{"formula": "ZrSn2S3Se3", "case": "two-dimensional crystal, fixed TiSn2S3Se3 cell", "xc": "r²SCAN", "remark": "doubtful", "ionization energy [eV]": 6.29}
{"formula": "BiSb3Se6", "case": "two-dimensional crystal", "xc": "LDA", "ionization energy [eV]": 5.65}